DFT (PBE) predicts that PdNi3Si4 (Pm) (-1% biaxial strain in the (100) plane) has a theoretical band gap of 0.00 eV.